- clean TiN (100) facet, Mo(CO)6 adsorbed on a full inhibitor layer of hexafluoroacetylacetone (enol) (bound by Hhfac → C5HO2F6* + ½ H2; 2.8 per nm²), less one molecule per cell,, 1.78 nm² cell, gas at 10 Pa: transition-state theory on r2SCAN+rVV10 (remark: not checked against measurements; its electronic state is in doubt; with estimated vibrations) log10 of the equilibrium fractional coverage by the intact molecule, ignoring reactions (250 °C) -7.0
- clean tungsten (110) surface, Hf(NO3)4 adsorbed on a full inhibitor layer of aniline (bound by aniline → C6H6N* + ½ H2; 2.7 per nm²), 1.48 nm² cell, gas at 10 Pa: transition-state theory on optB88-vdW//r2SCAN+rVV10 (remark: not checked against measurements; the adsorbed precursor is ionized, so this holds only at about one per cell; with estimated vibrations) log10 of the equilibrium fractional coverage by the intact molecule, ignoring reactions (250 °C) -1.0
- bare Cu(111), (1-ethyl-1,4-cyclohexadiene)(ethylbenzene)ruthenium adsorbed, 1.48 nm² cell, gas at 10 Pa: transition-state theory on rev-vdW-DF2//r2SCAN+rVV10 (remark: this method missed its lab check on desorption) log10 of the equilibrium fractional coverage by the intact molecule, ignoring reactions (250 °C) -5.1
- amorphous HfO2 with 6.7 OH per nm², (cyclopentadienyl)tris(dimethylamido)hafnium adsorbed on a full inhibitor layer of 1-octanethiol (bound by OctSH + OH* → C8H17S* + H2O; 4.2 per nm²), less one molecule per cell,, 1.19 nm² cell, gas at 10 Pa: transition-state theory on HSE06-D3(BJ)//r2SCAN+rVV10 (remark: not checked against measurements; one patch of a glass that a learned potential made; with estimated vibrations) log10 of the equilibrium fractional coverage by the intact molecule, ignoring reactions (250 °C) -7.8
- H-terminated Co(0001) with one H atom in every fcc hollow, Mo(CO)6 adsorbed, 0.84 nm² cell, gas at 10 Pa: transition-state theory on optB88-vdW//r2SCAN+rVV10 (remark: not checked against measurements; another reaction may be faster) log10 of the equilibrium fractional coverage by the intact molecule, ignoring reactions (250 °C) -8.3
- bare Mo(110), MoCl5 adsorbed on a full inhibitor layer of (dimethylamino)dimethyl(3,3,3-trifluoropropyl)silane (bound by SiMe2(C2H4CF3)(NMe2) → SiC7H15NF3* + ½ H2; 2.0 per nm²), 1.54 nm² cell, gas at 10 Pa: transition-state theory on optB88-vdW//r2SCAN+rVV10 (remark: not checked against measurements; the adsorbed precursor is ionized, so this holds only at about one per cell; with estimated vibrations) log10 of the equilibrium fractional coverage by the intact molecule, ignoring reactions (400 °C) 0.0
- methylated amorphous SiO2 with 2.8 Si-CH3/nm² and 1.4 OH/nm² (model of SiOCH), bis(acetylacetonato)dicarbonylruthenium adsorbed on a full inhibitor layer of acetic acid (bound by AcOH + OH* → C2H3O2* + H2O; 0.7 per nm²), 1.45 nm² cell, gas at 10 Pa: transition-state theory on ωB97M-V//r2SCAN+rVV10 (remark: not checked against measurements; crowded by its periodic images; one patch of a glass that a learned potential made; the slab may have a lower form; with estimated vibrations) log10 of the equilibrium fractional coverage by the intact molecule, ignoring reactions (250 °C) -5.7
- amorphous Al2O3 with 7.2 OH per nm², bis(acetylacetonato)dioxomolybdenum adsorbed on a full inhibitor layer of (dimethylamino)trimethylsilane (bound by SiMe3(NMe2) + H* → SiC3H9* + C2H7N; 2.7 per nm²), 1.11 nm² cell, gas at 10 Pa: transition-state theory on rev-vdW-DF2//r2SCAN+rVV10 (remark: not checked against measurements; one patch of a glass that a learned potential made; the slab has a lower form; with estimated vibrations) log10 of the equilibrium fractional coverage by the intact molecule, ignoring reactions (250 °C) -8.3